Computed values

We ran transition-state theory on rev-vdW-DF2//r2SCAN+rVV10 on the reaction C10H23Si* + H2O → C10H24OSi + H* at a full inhibitor layer of (dimethylamino)dimethyl(octyl)silane (bound by SiMe2(nOct)(NMe2) + H* → SiC10H23* + C2H7N; 2.8 per nm²) on amorphous SiO2 with 4.1 OH per nm² (1.45 nm² cell, gas at 10 Pa) (remark: r2SCAN+rVV10 missed its lab check on layers' densities and losses; one patch of a glass that a learned potential made; the reference surface relaxed to a lower form; the slab has a lower form) and found that its log10 of net reaction events per site per second at 150 °C, disregarding competing reactions is -9.3, its log10 of net reaction events per site per second at 250 °C, disregarding competing reactions is -7.6, its log10 of net reaction events per site per second at 350 °C, disregarding competing reactions is -6.5 and its log10 of net reaction events per site per second at 450 °C, disregarding competing reactions is -5.6.
We ran transition-state theory on HSE06-D3(BJ)//r2SCAN+rVV10 on the reaction CHO2* + H2O → HCOOH + OH* at a full inhibitor layer of HCOOH (bound by HCOOH + OH* → CHO2* + H2O; 6.7 per nm²) on a-HfO2 (6.7 OH/nm²) (1.19 nm² surface unit cell, gas-phase pressure of 10 Pa) (remark: r2SCAN+rVV10 missed its lab check on layers' densities and losses; a higher saddle may lie on the way; an unconfirmed saddle; one patch of a glass that a learned potential made; the loss may only thin the layer; with estimated vibrations) and found that its log10 of net reaction events per site per second at 150 °C, disregarding competing reactions is -5.4, its log10 of net reaction events per site per second at 250 °C, disregarding competing reactions is -3.8, its log10 of net reaction events per site per second at 350 °C, disregarding competing reactions is -2.6 and its log10 of net reaction events per site per second at 450 °C, disregarding competing reactions is -1.7.
When the reaction C4H10O3P* + H2O → BuPO3H2 + OH* at a full inhibitor layer of butylphosphonic acid (bound by BuPO3H2 → PC4H10O3* + ½ H2; 5.6 per nm²) on bare (100) face of TiN (1.78 nm² surface unit cell, gas-phase pressure of 10 Pa) is calculated with transition-state theory on optB88-vdW//r2SCAN+rVV10 (remark: r2SCAN+rVV10 missed its lab check on layers' densities and losses; a higher saddle may lie on the way; its electronic state is in doubt), the log10 of net reaction events per site per second at 150 °C, disregarding competing reactions is -18.4, the log10 of net reaction events per site per second at 250 °C, disregarding competing reactions is -14.7, the log10 of net reaction events per site per second at 350 °C, disregarding competing reactions is -12.1 and the log10 of net reaction events per site per second at 450 °C, disregarding competing reactions is -10.2.